Simulation summary

PBEsol run on nickel at a Σ5 coincidence-site-lattice symmetric tilt boundary in fcc Al, (310) plane and [001] tilt axis, 0.99 solute atoms per nm² (remark: the same calculation in r2SCAN missed its lab check) finished: ΔE_seg of the lowest-energy segregation site vs. the most stable bulk Al site (negative = favourable) = -0.97 eV